DFT results

BaCu2Si (space group Pmmn), (121) surface | r2SCAN | workfunction 2.68 eV
(010)-oriented Lu2Zn6Th2O6S7 surface (space group Amm2) | r2SCAN | specific surface energy 0.87 J/m^2